Calculated properties

At the r2SCAN+rVV10 level, Pnma Ni2Si (001)/P4/nmm LaCuOSe (100) shows a d_min (film–substrate) of 1.71 Å and an interface dipole potential of 1.04 eV.